Calculated properties

| Compound | Space group | Case | Method | Remark | Equilibrium activation energy Q for diffusion via Nb vacancies in the Nb-rich limit, measured from its lowest-energy site [eV] | Activation energy for Nb-vacancy-mediated diffusion at equilibrium under N-rich conditions, referenced to the most stable site [eV] |
|---|---|---|---|---|---|---|
| Nb₄N₃ | I4/mmm | Ir impurity, rich limits set by the pure elements or spontaneous vacancies, ignoring other compounds | PBEsol on r2SCAN geometries | the same calculation in r2SCAN missed its lab check; this route is in doubt | 5.27 | 3.24 |